Simulation summary

Compound, Symmetry, Case, Functional, Remark, Result, experiment
NiCo2Ta, -, "(0001)-oriented slab, about 12 Å thick (on the ordered crystal's own axes), with Cu for the outermost Co", HSE06 hybrid DFT, -, work function 4.67 eV, -
NbW2TiSe8, P-6m2, "neutral titanium-on-tungsten antisite, 36-atom cell, from the pure elements", optB88-vdW, doubtful: it includes the strain energy of another functional's geometry, E_f -1.04 eV, -
Ir3Ge, I4/mcm, "neutral germanium vacancy, 32-atom cell, Ir-rich", rMS-RPBEl, doubtful: it includes the strain energy of another functional's geometry, E_f 3.12 eV, -
AgCs5Br4, I4/mmm, "potassium-for-cesium substitution (next to 6 Br), 20% K", r2SCAN meta-GGA, -, calculated widest band gap in the vicinity of the Fermi level 1.762 eV; calculated HOMO-LUMO gap 1.762 eV, -
SrBa2S3, Immm, -, GGA-PBEsol, -, "directionally averaged hole effective mass (harmonic mean) 0.543 m₀; G_Hill 28.02 GPa; Hill Young's modulus EH 70.41 GPa; polycrystalline Poisson's ratio ν (Hill average) 0.256; speed of sound (longitudinal, polycrystalline) 4.500 km/s", -
NiCoSi, Pnma, -, r2SCAN meta-GGA, -, electronic density of states near the Fermi level (within about 0.4 eV) 0.765 states/eV per atom, -
(001) TaRb2FrTe4 surface, I-42m, 9.2 Å film, r2SCAN meta-GGA, -, γ_surf 0.14 J/m^2, -
Nb4Zr3N7, Cm, "neutral zirconium vacancy (site 1 of 3), 42-atom cell", vdW-DF-cx, -, electronic density of states near the Fermi level (within about 0.4 eV) 0.258 states/eV per atom, -
(110) In4CuAg2 surface, C2/m, 12.2 Å film, GGA-PBEsol, doubtful, electronic density of states near the Fermi level (within about 0.2 eV) 0.429 states/eV per atom, -
ordered Zr0.75Ti0.25Se0.25Te1.75, P3m1, -, r2SCAN+D3(BJ), -, cell parameter a 3.908 Å; lattice parameter c 26.37 Å, -
beta-molybdenum digermanide, -, -, MS2, -, calculated energy gap 0.00 eV, "MoGe2 (phase not stated): band gap 0 eV (metallic, no gap)"
VMoS3Se, -, "iodine-for-sulfur substitution (site 2 of 3) in a sheet, 16.7% I", LDA+SOC, doubtful, work function 6.03 eV, -
ZnMn6GeN2, P4/mmm, "magnesium-for-zinc substitution, 1 in 4", r2SCAN meta-GGA, doubtful, cell parameter a 4.005 Å; lattice parameter c 7.952 Å; ⟨d⟩ from the doped site to its 12 NNs 2.884 Å; volumetric strain based on volume per atom 0.740 %, -
(010) ordered Cd0.75Hg0.25Se0.25Te0.75 surface, Cm, 11.3 Å film, GGA-PBEsol, -, VBM depth below vacuum 5.24 eV, -
NbAg3Se2Te2, Cmm2, "neutral niobium-on-tellurium antisite, 32-atom cell", r2SCAN meta-GGA, -, total magnetic moment per cell 3 Bohr magnetons; largest single-site spin moment (m_max) 1.959 Bohr magnetons, -
Sc3As2, Pnma, -, HISS, -, electronic density of states near the Fermi level (within about 0.4 eV) 0.489 states/eV per atom, -
cerium disilicide (CeSi2), I4_1/amd, -, optB86b-vdW, -, electronic density of states near the Fermi level (within about 0.2 eV) 1.734 states/eV per atom, -
Ni4SrP2, Cmmm, -, HSE06 hybrid DFT, -, calculated energy gap 0.00 eV, -
LiTaO2, P63/mmc, -, GGA-PBEsol, -, Debye temperature from elastic constants 538.8 K, -
CaZn3F8, Cm, "neutral F vacancy (site 2 of 8), 36-atom cell, from the pure elements", r2SCAN meta-GGA, -, E_f 5.72 eV, -
FrNiBr3, P63/mmc, -, r2SCAN meta-GGA, -, cell parameter a 7.684 Å; lattice parameter c 6.287 Å, -
AgLiTl2IBrCl2, Pmm2, -, HSE06 hybrid DFT, -, calculated energy gap 2.83 eV, -
Sb4SiSe4S4, Imm2, -, WC, doubtful, directionally averaged hole effective mass (harmonic mean) 0.539 m₀, -
Sn4NiPd2, R-3m, "gallium-for-tin substitution (7-fold site), 1 in 16", r2SCAN meta-GGA, -, substitutional energy -0.28 eV, -
GaAl5Se6, Cm, -, rev-vdW-DF2, -, formation energy from the elements -0.71 eV atom⁻¹, -
potassium metatantalate (KTaO3), R-3, "(10-11) surface plane, 13.6 Å film", r2SCAN+SOC, -, γ_surf 0.59 J/m^2, -
(001) W6Ta5Hf surface, Immm, 13.7 Å film, GAM, -, work function 4.72 eV, -
SnPdSe4, -, "copper-for-palladium substitution in a sheet, 1 in 6", GGA-PBEsol, "doubtful: the moment doesn't fit the electron count, so bands are partly filled on this k-mesh", total magnetic moment per cell 0.711 Bohr magnetons; largest single-site spin moment (m_max) 0.131 Bohr magnetons, -
vysotskite (palladium monosulfide), -, "aluminum-for-palladium substitution (site 3 of 3), 1 in 16", GGA-PBEsol, -, calculated widest band gap in the vicinity of the Fermi level 0.215 eV; calculated HOMO-LUMO gap 0.000 eV, undoped PdS (P42/m): band gap 1.6 eV
AuFr4Cl3, Cmmm, "neutral chlorine-on-gold antisite, 32-atom cell, from the pure elements", r2SCAN meta-GGA, -, E_f -3.84 eV, -
Pb4SSe2Te, Cmmm, "P substituting for Se, 1 in 8", HSE06 hybrid DFT, -, calculated widest band gap in the vicinity of the Fermi level 0.609 eV; calculated HOMO-LUMO gap 0.000 eV, -
InZnSr4, -, "(110)-oriented slab, about 8 Å thick, with Ga for the outermost In", optB88-vdW, -, electronic density of states near the Fermi level (within about 0.2 eV) 0.860 states/eV per atom, -